Calculated properties

F4PdSr [I4/mcm], potassium incorporated on the strontium sublattice, 1 in 4; DFT-r2SCAN; substitution energy: 4.86 eV